{"compound": "tetragonal (P4mm) PbTiO3(001) sandwiched between SrO-terminated SrRuO3(001) electrodes under short-circuit conditions", "system": "17 cation layers, TiO2-terminated, -3% biaxial strain, cubic perovskite SrRuO3 strained to match the film, abrupt interfaces, single domain", "method": "spin-polarized r²SCAN+rVV10 on geometries relaxed without spin", "remark": "the same calculation in HSE06 missed its lab check; sensitive to spin; carriers spilled into the film in r2SCAN+rVV10, so barriers and fields reflect a pinned band edge, not the interface", "electron barrier height for polarization directed away from the interface [eV]": 1.89, "conduction-band offset from the electrode Fermi level (P toward the interface) [eV]": -0.50, "p-type SBH (polarization away from the interface) [eV]": 0.13, "φ_Bp at the interface where P points from the film into the electrode [eV]": 2.53}
{"compound": "gas-phase oxidative addition RhCp(CO) + CH4 → RhH(CH3)Cp(CO)", "method": "transition-state theory with Eckart tunneling on CCSD(T)//ωB97X-D3(BJ)", "remark": "the same calculation in ωB97M-V missed its lab check on rates; overstated, as the saddle lies below the reactants; may be far slower at low pressure; its basis overbinds saddles with such heavy atoms, so the barrier is probably too low", "log10 of the bimolecular rate constant in cm³/(molecule·s) at 100 °C (high-pressure limit)": -9.3, "log10 of the bimolecular rate constant in cm³/(molecule·s) at 200 °C (high-pressure limit)": -9.5, "log10 of the bimolecular rate constant in cm³/(molecule·s) at 300 °C (high-pressure limit)": -9.9, "log10 of the bimolecular rate constant in cm³/(molecule·s) at 400 °C (high-pressure limit)": -10.3}